PBEsol on r2SCAN+rVV10 geometries run on 8-formula-unit perovskite SrZrO3 cell containing 2 Na in place of Sr and 1 vacant O site, configuration: lowest-energy found, stress: none, space group: Pm, axes: pseudocubic (a ≤ b ≤ c) (remark: not checked against measurements) finished: average zirconium Born charge along a = 5.85 e, average Zr Born charge Z* parallel to b = 5.88 e, mean Born effective charge Z*_cc of Zr = 5.40 e, average oxygen Born charge along a = -2.77 e, average O Born charge Z* parallel to b = -2.78 e, mean Born effective charge Z*_cc of O = -2.63 e